| crystal | symmetry | theory | remark | result |
|---|---|---|---|---|
| triclinic ordered Hf₀.₂₅Zr₀.₇₅O₂ | P1 | DFT-r2SCAN | signs depend on the cell's orientation | frequency-doubling coefficient d22 9.04 pm/V; frequency-doubling coefficient d23 -5.39 pm/V; frequency-doubling coefficient d16 -3.11 pm/V; frequency-doubling coefficient d11 0.31 pm/V; frequency-doubling coefficient d31 -0.29 pm/V; frequency-doubling coefficient d33 0.19 pm/V |
| orthorhombic CH₃LiO₃ | Pna2₁ | DFT-r2SCAN | signs depend on the cell's orientation | frequency-doubling coefficient d33 -0.96 pm/V; frequency-doubling coefficient d31 0.67 pm/V; frequency-doubling coefficient d32 0.30 pm/V |
| half-Heusler LiGaSi | - | DFT-r2SCAN | signs depend on the cell's orientation | frequency-doubling coefficient d14 56.0 pm/V |
| orthorhombic As2 O6 S1 | P2₁2₁2 | DFT-r2SCAN | signs depend on the cell's orientation | frequency-doubling coefficient d14 1.05 pm/V |
| tetragonal ordered MgTe₀.₇₅Se₀.₂₅ | P-4m2 | DFT-r2SCAN | signs depend on the cell's orientation | frequency-doubling coefficient d31 8.11 pm/V |
| monoclinic Ag1 B4 F1 O6 | C2 | DFT-r2SCAN | signs depend on the cell's orientation | frequency-doubling coefficient d16 1.31 pm/V; frequency-doubling coefficient d22 -1.24 pm/V; frequency-doubling coefficient d14 -0.17 pm/V; frequency-doubling coefficient d23 -0.08 pm/V |
| rhombohedral Ga1 O6 Sc1 Zn3 | R3m | DFT-r2SCAN | signs depend on the cell's orientation | frequency-doubling coefficient d31 1.79 pm/V; frequency-doubling coefficient d33 0.54 pm/V; frequency-doubling coefficient d22 0.06 pm/V |
| trigonal Ba1 O6 Sn1 Te1 | P312 | DFT-r2SCAN | signs depend on the cell's orientation | frequency-doubling coefficient d22 0.36 pm/V |
| tetragonal Be1 Mg1 Te2 | P-4m2 | DFT-r2SCAN | signs depend on the cell's orientation | frequency-doubling coefficient d31 -6.99 pm/V |
| triclinic Au2 Ba1 Ge1 S1 Se3 | P1 | DFT-r2SCAN | signs depend on the cell's orientation | frequency-doubling coefficient d12 -27.6 pm/V; frequency-doubling coefficient d13 22.3 pm/V; frequency-doubling coefficient d16 -13.6 pm/V; frequency-doubling coefficient d32 8.88 pm/V; frequency-doubling coefficient d11 -6.59 pm/V; frequency-doubling coefficient d23 -5.89 pm/V |
| orthorhombic Ca2 Mo1 N4 Zn1 | Pmn2₁ | DFT-r2SCAN | signs depend on the cell's orientation | frequency-doubling coefficient d33 -7.14 pm/V; frequency-doubling coefficient d32 4.06 pm/V; frequency-doubling coefficient d31 2.79 pm/V |
| ZnGa2Se3S | P1 | DFT-r2SCAN | signs depend on the cell's orientation | frequency-doubling coefficient d14 -29.7 pm/V; frequency-doubling coefficient d32 -2.84 pm/V; frequency-doubling coefficient d23 -2.57 pm/V; frequency-doubling coefficient d31 2.31 pm/V; frequency-doubling coefficient d13 -2.02 pm/V; frequency-doubling coefficient d22 -1.89 pm/V |
| trigonal Mo2 S4 Se2 W1 | P3m1 | DFT-r2SCAN | signs depend on the cell's orientation | frequency-doubling coefficient d22 -13.7 pm/V; frequency-doubling coefficient d31 2.45 pm/V; frequency-doubling coefficient d33 1.09 pm/V |
| stannite-type CuZn₂InS₄ | - | DFT-r2SCAN | signs depend on the cell's orientation | frequency-doubling coefficient d14 5.11 pm/V |
| tetragonal Ag2 Al1 As1 Se4 | I-4 | DFT-r2SCAN | signs depend on the cell's orientation | frequency-doubling coefficient d14 51.3 pm/V; frequency-doubling coefficient d31 20.9 pm/V |
| orthorhombic Ba1 Mg1 Sb2 Sr1 | Cmc2₁ | DFT-r2SCAN | signs depend on the cell's orientation | frequency-doubling coefficient d33 -11.5 pm/V; frequency-doubling coefficient d31 -7.60 pm/V; frequency-doubling coefficient d32 6.98 pm/V |